Calculated properties

clean Si(001)-2×1, reaction GeH3C4H9(g) → GeH2C4H9* + H* (dissociative adsorption) at facing atoms of two dimer rows (bare Si and bare Si), 2.36 nm² cell / rev-vdW-DF2//r2SCAN+rVV10 (remark: not checked against measurements) / adsorption energy before reaction (negative if bound) -0.80 eV / reaction energy (from the separated reactants to the product) -2.07 eV
reaction Pt(acac)2(g) + 3/4 CH3CH(CH3)OH(g) → Pt(s) + 7/4 Hacac(g) + 3/4 CH3C(CH3)O(g) + 3/8 C2H4(g) + 1/2 CO(g), Hacac: acetylacetone (enol), acac: acetylacetonate / rev-vdW-DF2 (remark: this method missed its lab check, putting depositions too far uphill) / electronic reaction energy -0.17 eV / reaction free energy with each gas at 1 bar (200 °C) -1.77 eV / reaction free energy with each gas at 1 bar (300 °C) -2.06 eV / reaction free energy with each gas at 1 bar (400 °C) -2.35 eV
amorphous In-Ga-Zn-O (In:Ga:Zn = 1:1:4), O atom (bonded to 1 In, 1 Ga and 2 Zn; 2.72 Å from the defect) at an O vacancy holding one H (charge -1; as H on metal; the missing O was bonded to 1 Ga and 2 Zn; nearest metals Ga at 1.6 Å, Zn at 1.7 Å, Zn at 2.3 Å, Zn at 3.1 Å and Zn at 3.2 Å) / HSE06 on r2SCAN geometries (remark: such values missed their lab check; a learned potential made the glass; metals trap two of the electrons, and in HSE06 such forms are almost never as stable as charge +1) / quadrupole coupling C_Q of ¹⁷O 2.36 MHz
wurtzite aluminum nitride [P6₃mc], B_Al-Ca_Al, charge +1, C1 symmetry, local vibrational mode: the 2nd highest of 2 / RPBE at r2SCAN's lattice (remark: may lie within the host's longitudinal optical band) / harmonic wavenumber 947 cm-1
wurtzite gallium(III) nitride, Mn_Ga-Sc_Ga, charge +1, spin 3/2, about Cs symmetry, nucleus: Mn with 4 N at 1.85 to 1.96 Å, part of the defect and with the most spin / DD-PBE0 on HSE06 geometries (remark: not checked against measurements) / quadrupole coupling eQVzz/h of ⁵⁵Mn -80.6 MHz
adsorption of B₂H₆ on Ta-terminated θ-TaN(0001) (bare), coverage 1.12 per nm², reacted: split into BH (on Ta), 3 × H (on Ta) and BH2 (on Ta), 5 B-H bonds opened / vdW-DF2 (remark: the surface is metastable, as it has a lower form) / shortest bond from adsorbate B to surface Ta 2.18 Å
aqueous cleavage of the Ti-N bond of Ti(NH2)3-NHTi(NH2)3 (a cluster model of a nitrogen-rich nitride of Ti) by HO2⁻ (keeping its O-O bond), 3 additional explicit waters, etchant concentration 1 mol/L, via initial coordination of the entering group to the metal / LC-ωPBE-D3(BJ)/SMD//B3LYP-D4 (remark: this method missed its lab check; includes the metal's uptake of water; the metal may hold too few waters; forms with a further bridge, which can be much lower, were left out) / Gibbs energy of the fourth intermediate relative to the separated reactants (with the bond whole and a new group other than water on the metal, 25 °C) -438.2 kJ/mol / Gibbs energy of the fourth transition state relative to the separated reactants (Ti-N breaks, 25 °C) -392.4 kJ/mol / Gibbs energy of the product complex relative to the separated reactants (25 °C) -421.6 kJ/mol
amorphous In-Ga-Zn-O (In:Ga:Zn = 3:1:1), O atom (bonded to 2 In and 2 Ga; 3.96 Å from the defect) at interstitial H (charge -1; as a hydroxyl; nearest metals Zn at 2.6 Å, In at 2.9 Å, In at 2.9 Å, Ga at 3.0 Å and In at 3.1 Å) / LAK on r2SCAN geometries (remark: such values missed their lab check; a learned potential made the glass; it may ionize in a larger cell; metals trap two of the electrons, and in HSE06 such forms are almost never as stable as charge +1) / quadrupole coupling C_Q of ¹⁷O 1.59 MHz
reaction Ru(CH2CHCHCH2)(PhEt)(g) + 8 N2O(g) → Ru(s) + PhEt(g) + 4 CO2(g) + 3 H2(g) + 8 N2(g), PhEt: ethylbenzene / rev-vdW-DF2 (remark: this method missed its lab check, putting depositions too far uphill) / electronic reaction energy -19.26 eV / reaction free energy with each gas at 1 bar (200 °C) -24.86 eV / reaction free energy with each gas at 1 bar (300 °C) -25.85 eV / reaction free energy with each gas at 1 bar (400 °C) -26.86 eV
gas-phase dissociative ionization e⁻ + La(vinyl)3 → La(vinyl)2 + C2H3⁺ + 2 e⁻ / PBE0-D3(BJ)//ωB97X-D3(BJ) (remark: not checked against measurements) / thermochemical threshold energy at 0 K 11.89 eV
HfZrO4 [Pc], C on O's site next to Mg on Hf's site, polar orthorhombic phase, Hf and Zr in alternate (001) planes, charge +1, spin 1/2, on the O site with 2 Hf and 1 Zr at a mean 2.11 Å, about C1 symmetry, nucleus: O with 1 Mg at 2.03 Å, 2 Zr at 2.15 to 2.17 Å and 1 Hf at 2.22 Å, 3.22 Å from the atom with the most spin / DFT-HSE06 (remark: this charge is never the stable one) / net p spin on the atom (in its PAW sphere) 0.009 electrons
amorphous In2O3, O atom (bonded to 3 In at 2.06 to 2.13 Å), defect-free, quenched sample 6 / LAK on r2SCAN geometries (remark: such values missed their lab check; a learned potential made the glass) / quadrupole coupling C_Q of ¹⁷O 3.00 MHz
polar orthorhombic (Pca21) ZrO₂ with Be on 3.12% of the cation sites and compensating vacancies on 1.56% of the O sites, (111) film with ε_xx = ε_yy = +2% in the film plane, one Zr₃₁BeO₆₃ SQS supercell, homogeneous reversal, former spacer layers carrying the polarization afterwards and former polar layers acting as spacers / HSE06 on r2SCAN+rVV10 geometries / calculated band gap (at the transition state) 5.47 eV
amorphous In-Ga-Zn-O (In:Ga:Zn = 3:1:2), In atom (bonded to 5 O; 2.84 Å from the defect) at interstitial H (charge -1; as H on metal; nearest metals Zn at 1.7 Å, In at 1.8 Å, In at 2.8 Å, In at 2.8 Å and Ga at 3.4 Å) / DFT-r2SCAN (remark: such values missed their lab check, which had only other elements; a learned potential made the glass; usually not the lowest form at this charge) / quadrupole coupling C_Q of ¹¹⁵In -338 MHz / field-gradient asymmetry η 0.03
trimolybdenum silicide (Mo₃Si) [Pm3̄n], Brᵢ, in equilibrium with HBr and H₂ at 1 bar each, compound phases excluded / DFT-r2SCAN (remark: not checked against measurements; the small cell strains the interstitial, raising its energy) / log10 of the solubility in Br atoms per host atom (100 °C) -149.2 / log10 of the solubility in Br atoms per host atom (400 °C) -85.1 / log10 of the solubility in Br atoms per host atom (800 °C) -55.3
post-reactive complex in the gas-phase reaction of Ta(CH₃O)₅ with HCOOH to give Ta(CH₃O)₄(HCOO) and CH₃OH, singlet state / ωB97X-D3(BJ) / H-O distance (bond that the reaction forms) 1.01 Å / H-O Mayer bond order (bond that the reaction forms) 0.80
perovskite BaZrO₃ with 1 Zr replaced by C in a supercell of 8 formula units, stress-free, space group Cm, pseudocubic axes a ≤ b ≤ c / DFT (LDA) (remark: not checked against measurements) / lattice constant a 4.134 Å / lattice constant b 4.146 Å / lattice constant c 4.146 Å / volume per formula unit 71.03 Å³ / mean bond angle at the anions that join octahedra 166.4 degrees / largest deviation of a cell angle from 90° 0.7 degrees
m-HfO₂(001), bare and reconstructed, then with O replaced by 2 Cl at 5.7 per nm², recoil ejection of HfCl4 from the surface, kick along the outward normal to the entire HfCl₄ group with the ligands it shares with neighbours, 1 Hf–O and 2 Cl–Hf surface bonds, Hf 1.98 Å beneath the top atom, cell area 1.06 nm², 0 K / HSE06 on r2SCAN geometries (remark: not checked against measurements) / frozen-atom removal energy (to take neutral HfCl4 far away with every atom frozen) 3.76 eV
H interstitial near the m-ZrO₂(001)/a-SiO₂ interface, 0.1 Å deep in the amorphous SiO₂ measured from interface #1, number of bonds: 1 to O for charge +1 e, 1 to Si and 1 to Zr for charge -1 e / DFT-HSE06 (remark: one site in one model) / net spin moment (charge state +1) 0.00 μB / length of the H atom's shortest bond, to O (charge state +1) 0.961 Å / intrinsic atomic orbital (IAO) charge of the H atom (charge state +1) 0.40 e
gas-phase dissociative ionization e⁻ + GeCl3(NHMe) → GeCl2(NHMe)⁺ + Cl + 2 e⁻ / CCSD(T)//ωB97X-D3(BJ) (remark: not checked against measurements) / thermochemical threshold energy at 0 K 11.30 eV
Ir interstitial in a-ZnSnO₃, charge state q = +3, arithmetic mean over cells / DFT-r2SCAN (remark: a learned potential made the glass) / Bader charge of Ir (at the start of migration) 1.43 e / net spin moment (at the start of migration) 0.0 μB / distance from Ir to its nearest atom (at the start of migration) 1.94 Å / strain energy of the glass (at the start of migration) 5.27 eV
rutile SnO2 [P42/mnm], Sb on Sn's site, in its lowest form at each charge / DFT-HSE06 (remark: not checked against measurements) / change in formation energy at a hydrostatic volume change of -1.5% (charge +1, Fermi level at the valence band top) -56 meV / change in formation energy at a hydrostatic volume change of +1.5% (charge +1, Fermi level at the valence band top) 53 meV / change in formation energy at -2% biaxial strain in the (001) plane (charge +1, Fermi level at the valence band top) -102 meV / change in formation energy at +2% biaxial strain in the (001) plane (charge +1, Fermi level at the valence band top) 69 meV / change in formation energy at -1% strain under uniaxial stress along [100] (charge +1, Fermi level at the valence band top) -11 meV / change in formation energy at +1% strain under uniaxial stress along [100] (charge +1, Fermi level at the valence band top) 7 meV
interstitial H in non-crystalline Sn-Zn oxide of metal ratio Sn:Zn = 1:1, sample #4, 155 atoms / HSE06 + transition-state theory with r2SCAN prefactors (remark: a learned potential made the glass; the activation energy is too high, to judge by measurements on In-Ga-Zn oxides) / log10 of the defect's diffusivity in cm²/s (charge +1, at 100 °C) -17.9 / log10 of the defect's diffusivity in cm²/s (charge +1, at 200 °C) -14.5 / log10 of the defect's diffusivity in cm²/s (charge +1, at 300 °C) -12.3 / log10 of the defect's diffusivity in cm²/s (charge +1, at 400 °C) -10.8
individual Mg atom on the (110) surface of Al / transition-state theory on r2SCAN+rVV10 (remark: this method missed its lab check on barriers) / rate per path of hopping in the second easiest direction (25 °C) 0.96 s⁻¹ / rate per path of hopping in the second easiest direction (100 °C) 350 s⁻¹ / rate per path of hopping in the second easiest direction (250 °C) 280000 s⁻¹ / rate per path of hopping in the second easiest direction (400 °C) 1.2e+07 s⁻¹
α-quartz SiO2(0001) with 9.7 geminal silanols per nm², reaction O-H* + WF6 → O-WF5* + HF (first ligand exchange), simulation cell of area 1.44 nm² / transition-state theory on r2SCAN+rVV10 (remark: this method missed its lab check on barriers; a lower path may exist) / log10 of the rate constant of crossing the barrier in s⁻¹ (from the adsorbed state, 300 °C) 4.6 / log10 of the rate constant of crossing the barrier in s⁻¹ (from the adsorbed state, 400 °C) 5.5
orthorhombic (Pca2_1) HfO₂(001) ferroelectric capacitor with Mo(110) electrodes at zero bias, 8 cation planes thick, bcc Mo strained to fit the film, abrupt single-domain model, polarization counted from cubic fluorite, with 1 O added for each outermost cation at its top interface, polarized toward the top interface, planes counted from the interface that the polarization points away from / r2SCAN+rVV10 (remark: not checked against measurements) / out-of-plane polar cation-anion offset in cation plane 8 0.27 Å
the gas-phase ligand exchange Rh(hfac)(CO)2 + AlH(CH3)2 → RhH(CO)2 + Al(hfac)(CH3)2, hfac: hexafluoroacetylacetonate / transition-state theory with Eckart tunneling on r2SCAN-D4//ωB97X-D3(BJ) (remark: not checked against measurements; overstated, as the saddle lies below the reactants) / log10 of the rate constant in cm³ molecule⁻¹ s⁻¹ (100 °C, high-pressure limit) -11.8 / log10 of the rate constant in cm³ molecule⁻¹ s⁻¹ (200 °C, high-pressure limit) -12.5 / log10 of the rate constant in cm³ molecule⁻¹ s⁻¹ (300 °C, high-pressure limit) -12.9 / log10 of the rate constant in cm³ molecule⁻¹ s⁻¹ (400 °C, high-pressure limit) -13.2
Mo substituting for Al at the Σ5 (210)[001] symmetric tilt grain boundary in CsCl-type RuAl, one solute atom per 1.19 nm² / DFT-r2SCAN (remark: not checked against measurements) / segregation energy from a substitutional site in bulk RuAl (negative if bound) (most stable site) -0.01 eV
O vacancy plus H close to the interface between HfO₂ and the (0001) face of GaN, depth 0.8 Å in a-HfO₂ from interface 1 with the Ga face (0001) of GaN / DFT-HSE06 (remark: one site in one model) / net spin moment (charge state +1) 0.00 μB / length of the H atom's shortest bond, to Ga (charge state +1) 1.647 Å / intrinsic atomic orbital (IAO) charge of the H atom (charge state +1) -0.22 e
free-standing (001) slab of monoclinic (P21/c) Hf₀.₅Zr₀.₅O₂ with 6 cation layers, Hf–Zr plane-alternated film, 2×1 periodicity, bare, 2 Ga_Hf and 1 V_O per cell of area 53 Å², dopants in the second cation layer on the lower-vacuum-level side of the undoped film / LDA on r2SCAN+rVV10 geometries (remark: the same calculation in r2SCAN+rVV10 missed its lab check; includes a lasting rearrangement of the host; the doped film is only metastable with the dopants in the middle) / segregation energy from the film's middle (negative if favorable) -0.307 eV per Ga
amorphous In-Zn oxide (In:Zn = 5:1), O atom (neighbours In at 2.11 Å (which has 5 O), In at 2.14 Å (5 O), In at 2.20 Å (5 O); 3.22 Å from the defect) at an O vacancy (charge +2; the missing O was bonded to 3 In; nearest metals In at 2.3 Å, In at 2.5 Å, In at 3.0 Å, In at 3.6 Å and In at 3.7 Å) / HSE06 on r2SCAN geometries (remark: such values missed their lab check; a learned potential made the glass; includes a lasting rearrangement of the glass; the sign means little, as η is near 1) / quadrupole coupling C_Q of ¹⁷O 4.57 MHz / field-gradient asymmetry η 0.88
iridium (Ir) [Fm3̄m], cleavage along a (111) plane doped with La at Ir sites, lanthanum sheet concentration 3.91/nm², equivalent to 1 in every 4 primitive planar cells, neutral supercell, split at an interlayer distance of 2.22 Å / RPBE on rescaled r2SCAN geometries (remark: not checked against measurements; may be of another magnetic state) / change in the rigid work of separation per La atom (from the pure crystal's) -1.57 eV / peak traction (in rigid separation, estimated at r2SCAN's peak opening) 26.5 GPa / relative change in the peak traction (from the pure crystal's, estimated at r2SCAN's peak opening) -29.0 %